First-principles data

Crystal  Symmetry  Case  Method  Remark  Result
tetragonal Rh-Pt compound RhPt₂  I4₁/amd  (001) face, 11.6 Å film  PBEsol  -  surface energy γ 2.60 J m-2
monoclinic Pb₄Sn₄Se₂TeS₅  Pm  -  PET-OMat-S (machine-learned potential)  -  polycrystalline shear wave velocity 1.470 km s⁻¹; Debye temperature from elastic constants 160.0 K
cubic Sc-Hf-Ir-Co compound ScHfIrCo  F4̄3m  -  HSE06  doubtful: it includes the strain energy of another functional's geometry  formation enthalpy -0.96 eV per atom
monoclinic Hf₂ZrNbS₈ (hafnium zirconium niobium sulfide)  Pm  isolated sheet, 1 layer  HSE06+D3(BJ)  -  electronic density of states near the Fermi level (within about 0.2 eV) 0.209 states/eV per atom
Fe3Al2B2  Cmmm  (100) surface, 5.8 Å film  PBEsol  -  surface energy γ 3.06 J m-2
spinel ZnGa₂O₄  Fd3̄m  zinc-site vanadium, 1 in 4  PBEsol  doubtful: the moment doesn't fit the electron count, so bands are partly filled on this k-mesh  theoretical width of the largest electronic gap close to E_F 2.501 eV; theoretical E_gap (HOMO-LUMO) 0.000 eV
monoclinic Cu₄In₃GaO₈ (copper indium gallium oxide)  P2/m  neutral Inᵢ center, 32-atom cell, from the pure elements  HSE06  doubtful: it includes the strain energy of another functional's geometry  energy of formation 4.10 eV
tetragonal Ba-Pd-In-Al compound BaPd₂InAl  P4/nmm  (100) face, 9.1 Å film  HSE06  -  theoretical energy band gap 0.00 eV